First-principles data

orthorhombic perovskite TiBaO<sub>3</sub>, -1% equibiaxial strain in (001) by PET-OMAD-S (machine-learned potential) → E<sub>strained</sub> − E<sub>unstrained</sub> 2.729 meV/atom, mean in-plane normal stress in the tension-positive convention -3.497 GPa